Computed values

Crystal	Symmetry	Method	Debye characteristic temperature from elastic data [K]
Ru3RhAl4	Cmmm	PBEsol	532.4